First-principles data

Crystal & Case & Method & Bond order between platinum and bromine from Wiberg analysis & Lowest Pt–H2O bond order (Wiberg) & Largest Pt–water Wiberg bond order \\
\hline
aqueous [PtBr(H$_2$O)$_3$]⁺ ion & S = 0 state in square-planar geometry & ωB97M-V/SMD//B3LYP-D4 with no outer waters & 0.62 & 0.27 & 0.37 \\